Computed values

the Bethe-Salpeter equation for an X-ray absorption spectrum (on r²SCAN's bands) gives trifluoramine oxide (NOF<sub>3</sub>) in P-3m1 a cross-section at the first peak of the F K edge by the Bethe-Salpeter equation of 4.559 Mb.